Calculated properties

| compound | system | functional | remark | result |
|---|---|---|---|---|
| substitutional P on the Ge/Si site at the NiSi0.5Ge0.5(10-1)/Si0.5Ge0.5(111) interface | at a coverage of 1.88 × 10¹⁴ atoms cm⁻² | r²SCAN | an idealized interface; this method failed its lab check | barrier height for electrons (Φ_B,n) 0.40 eV; Schottky barrier height for holes 0.20 eV |
| film of HfIr3 on ZnO(10-10) | - | r²SCAN with HSE06 band edges | this method failed its lab check | E_c − E_F at the interface -0.04 eV; E_F − E_v at the interface 2.54 eV |
| cubic LaRh2(100) on a cubic RuS2(100) substrate | - | r²SCAN+rVV10 with HSE06 band edges | this method failed a lab check: a barrier's change between two metals on one substrate | E_c − E_F at the interface 0.30 eV; E_F − E_v at the interface 1.45 eV |
| InGaP2 covered by Hf0.7Ga0.3O1.85 | - | r²SCAN with hybrid band edges | a learned potential made the glass; this method failed its lab check | ΔE_c (barrier for electrons) 1.644 eV; ΔE_v (barrier for holes) 2.582 eV |
| delafossite PtCoO2(0001) on a cubic AgCl(111) substrate | - | r²SCAN+rVV10 with HSE06 band edges | this method failed a lab check: a barrier's change between two metals on one substrate | E_c − E_F at the interface 0.30 eV; E_F − E_v at the interface 2.06 eV |
| PdBi2/ML MoSe2 junction | - | r²SCAN+rVV10 with HSE06 band edges | this method failed a lab check: a barrier's change between two contacts, against spectra | E_c − E_F at the interface 0.411 eV; E_F − E_v at the interface 1.394 eV |
| TiSi(001)/Si(111) contact with In dopant atoms on interfacial Si sites | at a coverage of 1.95 × 10¹⁴ atoms cm⁻² | HSE | a nearly equal site gives another shift; an idealized interface; the same calculation in r2SCAN failed its lab check | barrier height for electrons (Φ_B,n) 0.72 eV; Schottky barrier height for holes 0.43 eV |
| tetragonal MnAl(001) on a tetragonal InGaAs2(112) [zincblende (110)] substrate | - | r²SCAN+rVV10 with HSE06 band edges | this method failed a lab check: a barrier's change between two metals on one substrate | E_c − E_F at the interface -0.10 eV; E_F − E_v at the interface 0.66 eV |
| PtSi(110)/Si(111) contact with P dopant atoms on interfacial Si sites | at a coverage of 1.3 × 10¹⁴ atoms cm⁻² | r²SCAN | the Fermi level reaches a band edge; an idealized interface; this method failed its lab check | barrier height for electrons (Φ_B,n) 0.03 eV; Schottky barrier height for holes 0.74 eV |
| full-Heusler Co2MnGe(111) on a rhombohedral TlErS2(0001) substrate | - | r²SCAN+rVV10 with HSE06 band edges | this method failed a lab check: a barrier's change between two metals on one substrate; 4f levels left out | E_c − E_F at the interface 0.42 eV; E_F − E_v at the interface 1.39 eV |
| Ni3Si on Si(111), with segregated Zn | - | r²SCAN with HSE06 band edges | this method failed its lab check | E_c − E_F at the interface 0.59 eV; E_F − E_v at the interface 0.53 eV |
| film of Pb on CdZnTe2(110) | - | r²SCAN with HSE06 band edges | this method failed a lab check: a barrier's change between two contacts on one III–V crystal; this method failed a lab check: a barrier's change between two nitrides or other such compounds on Si or Ge | E_c − E_F at the interface 0.57 eV; E_F − E_v at the interface 0.91 eV |
| HfSn on GaAs(001) | - | r²SCAN with HSE06 band edges | this method failed its lab check | E_c − E_F at the interface 0.45 eV; E_F − E_v at the interface 0.78 eV |
| film of WIr3 on Si(001) | - | r²SCAN with HSE06 band edges | this method failed its lab check | E_c − E_F at the interface 0.67 eV; E_F − E_v at the interface 0.45 eV |
| TaS2/ML GeS junction | - | r²SCAN+rVV10 with HSE06 band edges | this method failed a lab check: a barrier's change between two contacts, against spectra | E_c − E_F at the interface 2.178 eV; E_F − E_v at the interface 0.221 eV |
| film of Yb3Ge5 on Ge(111) | - | r²SCAN with HSE06 band edges | - | E_c − E_F at the interface 0.28 eV; E_F − E_v at the interface 0.37 eV |